Simulation summary

Q: What does rev-vdW-DF2 give for a 3-atom Re cluster on hydroxylated α-Al2O3(0001), with 15.3 bridging OH per nm² (lowest form found, unreacted with the surface) (remark: the same calculation in r2SCAN+rVV10 missed its lab check)?
A: The binding energy per atom relative to isolated adatoms (positive = bound) is 2.92 eV, the per-atom energy with the bulk metal as zero is 4.55 eV and the per-atom atomization energy of the supported cluster, to free atoms and the bare surface is 3.53 eV.

Q: What does DFT (PBEsol) give for a 2-atom Ir cluster on Si(100)-(2×1), with one H on each dimer atom (lowest form found, including any reaction with the surface) (remark: the same calculation in r2SCAN+rVV10 missed its lab check; an atom lies within the surface; the lowest form lies wholly beneath the top layer; it reacts with the surface, and a lower structure may well be missing)?
A: The binding energy per atom relative to isolated adatoms (positive = bound) is 0.22 eV.

Task: estimate the DFT (PBEsol) result for Re2 cluster on Ti(0001) (lowest-energy geometry found, no chemical reaction with the support) (remark: the same calculation in r2SCAN+rVV10 missed its lab check; includes a change of the slab's own moment; the program warned about an electronic state; the slab's magnetism may be an artefact).
Answer: binding energy per atom relative to isolated adatoms (positive = bound) 0.12 eV, ΔE for detaching one adatom to infinite separation on the surface 0.25 eV, per-atom energy with the bulk metal as zero 1.20 eV and per-atom atomization energy of the supported cluster, to free atoms and the bare surface 7.59 eV

Task: estimate the rev-vdW-DF2 result for Cu_4 cluster on the clean GaAs(110) surface (lowest-energy geometry found, no chemical reaction with the support) (remark: the same calculation in r2SCAN+rVV10 missed its lab check; an atom lies within the surface; the intact adatom is only metastable; rests on an intact structure that is metastable against reacting with the surface).
Answer: binding energy per atom relative to isolated adatoms (positive = bound) 0.68 eV

Task: estimate the r2SCAN+rVV10 result for a 2-atom Ru cluster on α-cristobalite SiO2(101) at 4.9 Cl nm⁻² (lowest-energy geometry found, no chemical reaction with the support) (remark: this method missed its lab check; may include a change of the surface itself; rests on an intact structure that is metastable against reacting with the surface; the flat form may be barely stable, or a saddle; its magnetic state differs between methods).
Answer: binding energy per atom relative to isolated adatoms (positive = bound) 0.88 eV and ΔE for detaching one adatom to infinite separation on the surface 1.76 eV

Q: What does RPBE give for a 3-atom Cu cluster on TiN(111), with a full layer of F in the places of the next N (lowest form found, unreacted with the surface) (remark: the same calculation in r2SCAN+rVV10 missed its lab check; the intact adatom is only metastable; a cluster changed between flat and heaped in this method; an idealized termination)?
A: The binding energy per atom relative to isolated adatoms (positive = bound) is 1.20 eV and the ΔE for detaching one adatom to infinite separation on the surface is 1.53 eV.

Task: estimate the RPBE result for Ti_3 on tetragonal W2N (β-Mo2N type), clean (001) surface (lowest-energy geometry found, no chemical reaction with the support) (remark: the same calculation in r2SCAN+rVV10 missed its lab check; the intact adatom is only metastable; rests on an intact structure that is metastable against reacting with the surface; the surface is metastable, as it has a lower form).
Answer: binding energy per atom relative to isolated adatoms (positive = bound) 0.20 eV and ΔE for detaching one adatom to infinite separation on the surface 0.39 eV

Q: What does DFT (PBEsol) give for Pd5 cluster on defective freestanding 1L-MoS2, with 1 of every 16 top-face S atoms missing (lowest-energy geometry found, no chemical reaction with the support) (remark: the same calculation in r2SCAN+rVV10 missed its lab check; each separated part has a vacancy of its own; the flat form isn't level)?
A: The binding energy per atom relative to isolated adatoms (positive = bound) is -1.16 eV, the ΔE for detaching one adatom to infinite separation on the surface is -1.32 eV and the fragmentation energy into adsorbed clusters of 3 and 2 atoms is -0.82 eV.

Q: What does r2SCAN+rVV10 give for a 4-atom Zn cluster on bare β-Mo2N(001) (lowest form found, unreacted with the surface) (remark: this method missed its lab check; a much lower form may have been missed; the slab's magnetism may be an artefact; the heaped form may be barely stable, or a saddle)?
A: The binding energy per atom relative to isolated adatoms (positive = bound) is 0.11 eV, the ΔE for detaching one adatom to infinite separation on the surface is 0.40 eV, the per-atom energy with the bulk metal as zero is -0.22 eV, the per-atom atomization energy of the supported cluster, to free atoms and the bare surface is 1.91 eV and the fragmentation energy into adsorbed clusters of 2 and 2 atoms is 1.22 eV.

Task: estimate the DFT (PBEsol) result for Nb_5 supported on non-terminated Ge(100) with a p(2×2) buckled-dimer structure (lowest-energy geometry found, no chemical reaction with the support) (remark: the same calculation in r2SCAN+rVV10 missed its lab check; may include a change of the surface itself; an atom lies within the surface; rests on an intact structure that is metastable against reacting with the surface).
Answer: binding energy per atom relative to isolated adatoms (positive = bound) 0.23 eV and ΔE for detaching one adatom to infinite separation on the surface -0.38 eV

Q: What does r2SCAN+rVV10 give for a 2-atom Au cluster on monolayer MoTe2 (lowest form found, unreacted with the surface) (remark: this method missed its lab check)?
A: The binding energy per atom relative to isolated adatoms (positive = bound) is 0.66 eV, the ΔE for detaching one adatom to infinite separation on the surface is 1.31 eV, the per-atom energy with the bulk metal as zero is 1.77 eV and the per-atom atomization energy of the supported cluster, to free atoms and the bare surface is 2.05 eV.

Q: What does r2SCAN+rVV10 give for a supported Sb_3 cluster on 1L SnS2 (1T polytype) (lowest-energy geometry found, no chemical reaction with the support) (remark: this method missed its lab check)?
A: The binding energy per atom relative to isolated adatoms (positive = bound) is 1.28 eV, the ΔE for detaching one adatom to infinite separation on the surface is 2.38 eV and the per-atom atomization energy of the supported cluster, to free atoms and the bare surface is 2.08 eV.

Q: What does RPBE give for a 2-atom W cluster on Ru(0001) covered by a full monolayer of H in fcc hollow sites (energetically lowest form found, including reactive binding to the surface) (remark: the same calculation in r2SCAN+rVV10 missed its lab check; it reacts with the surface, and a lower structure may well be missing)?
A: The binding energy per atom relative to isolated adatoms (positive = bound) is 0.74 eV.

Q: What does rev-vdW-DF2 give for a 2-atom Ti cluster on bare monoclinic HfO2(-111) (lowest form found, unreacted with the surface) (remark: the same calculation in r2SCAN+rVV10 missed its lab check; rests on an intact structure that is metastable against reacting with the surface)?
A: The binding energy per atom relative to isolated adatoms (positive = bound) is 0.58 eV, the ΔE for detaching one adatom to infinite separation on the surface is 1.16 eV, the per-atom energy with the bulk metal as zero is 1.92 eV and the per-atom atomization energy of the supported cluster, to free atoms and the bare surface is 3.47 eV.

Q: What does HSE06+D3(BJ)//r2SCAN+rVV10 give for In_2/ZnO(10-10) (wurtzite, bare surface) (lowest-energy geometry found, no chemical reaction with the support) (remark: the same calculation in r2SCAN+rVV10 missed its lab check; the program warned about an electronic state)?
A: The binding energy per atom relative to isolated adatoms (positive = bound) is 0.10 eV and the ΔE for detaching one adatom to infinite separation on the surface is 0.19 eV.

Task: estimate the r2SCAN+rVV10 result for a 6-atom Mg cluster on bare RuO2(110) (lowest form found, unreacted with the surface) (remark: this method missed its lab check; a larger cell may hold a lower, longer shape; rests on an intact structure that is metastable against reacting with the surface; the slab's magnetism may be an artefact).
Answer: binding energy per atom relative to isolated adatoms (positive = bound) -0.29 eV, ΔE for detaching one adatom to infinite separation on the surface -0.65 eV, per-atom energy with the bulk metal as zero -1.42 eV, per-atom atomization energy of the supported cluster, to free atoms and the bare surface 3.24 eV, fragmentation energy into adsorbed clusters of 4 and 2 atoms -1.38 eV and fragmentation energy into adsorbed clusters of 3 and 3 atoms -1.09 eV

Q: What does rev-vdW-DF2 give for Ir_6 cluster on the clean m-WO3(001) surface (lowest-energy geometry found, no chemical reaction with the support) (remark: the same calculation in r2SCAN+rVV10 missed its lab check; an atom lies within the surface)?
A: The binding energy per atom relative to isolated adatoms (positive = bound) is 1.41 eV and the ΔE for detaching one adatom to infinite separation on the surface is 1.78 eV.

Q: What does r2SCAN+rVV10 give for W_5 cluster on the clean GaN(10-10) surface (lowest-energy geometry found, no chemical reaction with the support) (remark: this method missed its lab check; the intact adatom is only metastable; a larger cell may hold a lower, longer shape; rests on an intact structure that is metastable against reacting with the surface; the program warned about an electronic state)?
A: The binding energy per atom relative to isolated adatoms (positive = bound) is 1.45 eV and the ΔE for detaching one adatom to infinite separation on the surface is 2.07 eV.

Task: estimate the RPBE result for Bi_3 on clean W-terminated WC(0001) (lowest-energy geometry found, no chemical reaction with the support) (remark: the same calculation in r2SCAN+rVV10 missed its lab check).
Answer: binding energy per atom relative to isolated adatoms (positive = bound) 0.06 eV, ΔE for detaching one adatom to infinite separation on the surface 0.27 eV and per-atom atomization energy of the supported cluster, to free atoms and the bare surface 3.55 eV

Task: estimate the DFT (PBEsol) result for Mg_5 cluster on the clean ZrN(100) surface (lowest-energy geometry found, no chemical reaction with the support) (remark: the same calculation in r2SCAN+rVV10 missed its lab check; a larger cell may hold a lower, longer shape).
Answer: binding energy per atom relative to isolated adatoms (positive = bound) 0.49 eV, per-atom energy with the bulk metal as zero 0.15 eV, per-atom atomization energy of the supported cluster, to free atoms and the bare surface 1.56 eV and fragmentation energy into adsorbed clusters of 3 and 2 atoms 1.09 eV

Task: estimate the HSE06+D3(BJ)//r2SCAN+rVV10 result for Ru_4 adsorbed on pristine rutile TiO2(110) (lowest-energy geometry found, no chemical reaction with the support) (remark: the same calculation in r2SCAN+rVV10 missed its lab check; the intact adatom is only metastable; depends on the slab's thickness).
Answer: binding energy per atom relative to isolated adatoms (positive = bound) 1.20 eV

Task: estimate the rev-vdW-DF2 result for a 5-atom Ta cluster on monolayer WS2 (lowest form found, unreacted with the surface) (remark: the same calculation in r2SCAN+rVV10 missed its lab check; the intact adatom is only metastable).
Answer: binding energy per atom relative to isolated adatoms (positive = bound) 3.20 eV

Q: What does r2SCAN+rVV10 give for a supported Au_5 cluster on Mo(110) with a half-monolayer (2×1) adlayer of O in 3-fold hollows (lowest-energy geometry found, no chemical reaction with the support) (remark: this method missed its lab check; a larger cell may hold a lower, longer shape)?
A: The binding energy per atom relative to isolated adatoms (positive = bound) is -0.04 eV, the ΔE for detaching one adatom to infinite separation on the surface is -0.27 eV, the per-atom energy with the bulk metal as zero is 0.53 eV, the per-atom atomization energy of the supported cluster, to free atoms and the bare surface is 3.29 eV and the fragmentation energy into adsorbed clusters of 3 and 2 atoms is -0.95 eV.

Task: estimate the r2SCAN+rVV10 result for a 3-atom Co cluster on the β-Si3N4(10-10) surface with NH2 and NH groups at 4.5 and 4.5 per nm², respectively (lowest-energy geometry found, no chemical reaction with the support) (remark: this method missed its lab check; may include a change of the surface itself; an atom lies within the surface; the flat form isn't level).
Answer: binding energy per atom relative to isolated adatoms (positive = bound) 1.05 eV, ΔE for detaching one adatom to infinite separation on the surface 1.75 eV and per-atom atomization energy of the supported cluster, to free atoms and the bare surface 2.43 eV

Q: What does RPBE give for Sn_6 cluster on the clean TaC(100) surface (lowest-energy geometry found, no chemical reaction with the support) (remark: the same calculation in r2SCAN+rVV10 missed its lab check; a larger cell may hold a lower, longer shape)?
A: The binding energy per atom relative to isolated adatoms (positive = bound) is 0.03 eV, the ΔE for detaching one adatom to infinite separation on the surface is -0.01 eV, the per-atom atomization energy of the supported cluster, to free atoms and the bare surface is 2.89 eV, the fragmentation energy into adsorbed clusters of 4 and 2 atoms is -0.12 eV and the fragmentation energy into adsorbed clusters of 3 and 3 atoms is -0.15 eV.

Task: estimate the DFT (PBEsol) result for a 3-atom Sb cluster on Ir(111) (lowest form found, unreacted with the surface) (remark: the same calculation in r2SCAN+rVV10 missed its lab check).
Answer: binding energy per atom relative to isolated adatoms (positive = bound) -0.08 eV, ΔE for detaching one adatom to infinite separation on the surface -0.16 eV and per-atom atomization energy of the supported cluster, to free atoms and the bare surface 4.89 eV

Q: What does r2SCAN+rVV10 give for a 3-atom Zn cluster on Ta(110) (lowest form found, unreacted with the surface) (remark: this method missed its lab check)?
A: The binding energy per atom relative to isolated adatoms (positive = bound) is 0.07 eV, the ΔE for detaching one adatom to infinite separation on the surface is 0.15 eV, the per-atom energy with the bulk metal as zero is -0.36 eV and the per-atom atomization energy of the supported cluster, to free atoms and the bare surface is 2.05 eV.

Task: estimate the r2SCAN+rVV10 result for a 2-atom Rh cluster on bare Si0.5Ge0.5(100), with buckled dimers (p(2×2)) (energetically lowest form found, including reactive binding to the surface) (remark: this method missed its lab check; an atom lies within the surface; the lowest form lies wholly beneath the top layer; it reacts with the surface, and a lower structure may well be missing).
Answer: binding energy per atom relative to isolated adatoms (positive = bound) 0.49 eV and per-atom energy with the bulk metal as zero 0.03 eV

Task: estimate the r2SCAN+rVV10 result for In2 cluster on Rh(111) (lowest-energy geometry found, no chemical reaction with the support) (remark: this method missed its lab check; the slab's magnetism may be an artefact).
Answer: binding energy per atom relative to isolated adatoms (positive = bound) 0.03 eV, ΔE for detaching one adatom to infinite separation on the surface 0.06 eV and per-atom atomization energy of the supported cluster, to free atoms and the bare surface 3.76 eV

Q: What does r2SCAN+rVV10 give for a 3-atom Bi cluster on monolayer MoSe2 (lowest form found, unreacted with the surface) (remark: this method missed its lab check)?
A: The binding energy per atom relative to isolated adatoms (positive = bound) is 1.39 eV, the ΔE for detaching one adatom to infinite separation on the surface is 2.15 eV and the per-atom atomization energy of the supported cluster, to free atoms and the bare surface is 1.72 eV.

Task: estimate the r2SCAN+rVV10 result for Nb_4/θ-TaN(0001):NH (1 ML, on the next N sites) (lowest-energy geometry found, no chemical reaction with the support) (remark: this method missed its lab check; a larger cell may hold a lower, longer shape; rests on an intact structure that is metastable against reacting with the surface; the program warned about an electronic state; the slab's magnetism may be an artefact; an idealized termination).
Answer: binding energy per atom relative to isolated adatoms (positive = bound) -0.22 eV, ΔE for detaching one adatom to infinite separation on the surface 0.68 eV, per-atom energy with the bulk metal as zero 1.85 eV, per-atom atomization energy of the supported cluster, to free atoms and the bare surface 4.91 eV and fragmentation energy into adsorbed clusters of 2 and 2 atoms 0.28 eV

Q: What does DFT (PBEsol) give for a supported Re_2 cluster on SiC(0001) (4H polytype, one terminal H on every top Si site) (energetically lowest form found, including reactive binding to the surface) (remark: the same calculation in r2SCAN+rVV10 missed its lab check; it reacts with the surface, and a lower structure may well be missing)?
A: The binding energy per atom relative to isolated adatoms (positive = bound) is 1.00 eV, the per-atom energy with the bulk metal as zero is 3.60 eV and the per-atom atomization energy of the supported cluster, to free atoms and the bare surface is 5.19 eV.